## reaction Al(CH3CH(CH2)CH3)3Cl* + ZrCpCl2* → Al(CH3CH(CH2)CH3)2Cl* + Zr(CH3CH(CH2)CH3)CpCl2* on Al-terminated D023-ZrAl3(110)
rev-vdW-DF2 results
remark: this method missed its lab check
Ea relative to separately adsorbed reactants: 1.49 eV

## the reaction CH2CH* → CH2C* + H* on Ir(100)
r2SCAN+rVV10//rev-vdW-DF2 results
remark: the same calculation in rev-vdW-DF2 missed its lab check
activation energy from the adsorbed reactant: 0.80 eV

## monoclinic HfO2 (space group P21/c), Mg on Hf's site next to W on Hf's site, charge -2, spin 1, about C1 symmetry, nucleus: Mg with 6 O at 2.03 to 2.25 Å, part of the defect, 3.16 Å from the atom with the most spin
PBEsol on HSE06 geometries results
remark: the isotropic part lacks core polarization
A_iso(²⁵Mg): -1.16 MHz
axial component b of the ²⁵Mg hyperfine tensor (A∥ = A_iso + 2b): -0.14 MHz

## silylation channel of the gas-phase ZrF4 + SiHCl3 reaction leading to Zr(SiCl3)F3 + HF
PW6B95-D3(BJ)//ωB97X-D3(BJ) results
remark: not checked against measurements; DFT didn't confirm the whole path
singlet TS enthalpy at 298 K with respect to the isolated reactants (step 1 of 2): 159.8 kJ mol⁻¹